DFT results

r²SCAN molecular dynamics run on bare m-HfO₂(1̄11) surface with HCl added (10.7 per nm²), recoil ejection of HCl from the surface, kick along the outward normal to the group HCl as a whole, which has no covalent bonds to the surface and whose Cl lies 2.95 Å below the highest atom, 1.31 nm² cell at 0 K, one trajectory after a recoil of 0.4301 eV (remark: may be off, as the trajectory didn't conserve energy well) finished: Δz of HCl at 292.3 fs = 3.5 Å, Δz of HCl at 347.8 fs = 4.01 Å, Δz of HCl at 406.3 fs = 4.51 Å